Crystal & Space group & System & Method & Remark & Adsorption energy of H by HSE06 [eV] \\
\hline
TiZnAl5As7 & P1 & (1-32) surface & the study of adsorption in HSE06 (starting from r²SCAN+rVV10's structures) & on one of two sides that nearly tie & -0.61 \\
chalcopyrite FeCuS$_{2}$(100) slab & - & slab: large & the study of adsorption in HSE06 (starting from r²SCAN's structures) & - & -0.91 \\